{"formula": "enargite-type Cu3PSe4", "case": "Sn_P, substituted fraction x = 1/4", "xc": "r²SCAN", "substitution energy [eV]": -0.84}
{"formula": "tetragonal La2TiN2TeS", "sg": "I4mm, No. 107", "xc": "SevenNet-l3i5 (machine-learned potential)", "mixing energy relative to La2TiN2S2 and La2TiN2Te2 in the I4/mmm structure [meV per atom]": 2.206}
{"formula": "tetragonal Co3Pt4Cu", "sg": "P4/mmm, No. 123", "case": "(110) surface, film thickness 7.6 Å", "xc": "r²SCAN", "theoretical energy band gap [eV]": 0.00}
{"formula": "orthorhombic MnFe2Ni3", "sg": "Amm2, No. 38", "case": "(010) surface, film thickness 6.9 Å", "xc": "LDA", "work function φ [eV]": 4.45}
{"formula": "monoclinic HfSnS2Te2", "sg": "Cm, No. 8", "case": "V_Sn⁰ (next to 2 S and 4 Te), simulation box of 36 atoms", "xc": "HSE", "remark": "doubtful: the average over energy may be far from the value at the Fermi level itself, and can even change the other way", "density of states N(E) averaged over approximately EF ± 0.4 eV [states/eV per atom]": 0.126}
{"formula": "Mg6ZnAl", "sg": "P-6m2", "case": "neutral Al vacancy, 48-atom cell", "xc": "HSE", "remark": "doubtful", "density of states N(E) averaged over approximately EF ± 0.4 eV [states/eV per atom]": 0.299}
{"formula": "tetragonal Zr4AuAg", "sg": "P4/mmm, No. 123", "case": "(110) surface, film thickness 9.2 Å", "xc": "HSE", "theoretical energy band gap [eV]": 0.00}
{"formula": "orthorhombic Fe5B2", "sg": "Cmmm, No. 65", "xc": "HSE", "theoretical energy band gap [eV]": 0.00}
{"formula": "Hf5TiCuTe2", "sg": "Amm2", "xc": "HSE", "theoretical energy band gap [eV]": 0.00}
{"formula": "tetragonal ThPt2", "sg": "I4/mmm, No. 139", "case": "(001) surface, film thickness 7.2 Å", "xc": "LDA", "density of states N(E) averaged over approximately EF ± 0.2 eV [states/eV per atom]": 0.348}
{"formula": "trigonal Pt2AgS3", "sg": "P-3m1, No. 164", "xc": "B1WC", "theoretical energy band gap [eV]": 1.00}
{"formula": "rhombohedral NiSe", "sg": "R-3m, No. 166", "case": "2D slab, 3-layer slab", "xc": "LDA", "density of states N(E) averaged over approximately EF ± 0.2 eV [states/eV per atom]": 0.758}